Simulation summary

NaBa2O6At (Fm-3m), -2.4% uniaxial strain along [001] / mBJ / computed energy band gap: 2.86 eV
Fe3Ir3Ni (Cmcm, orthorhombic) / PBEsol+DMFT / largest paramagnetic-state d-shell local moment at long times: 2.187 μB / max. instantaneous d moment: 2.553 μB
CoSiZr (Pnma, orthorhombic) / PBEsol / cell volume per atom: 14.4 Å^3/atom
Ag2AlTi (Fm-3m, cubic) / HSE06 / C44: 77.73 GPa / polycrystalline Poisson's ratio ν (Hill average): 0.380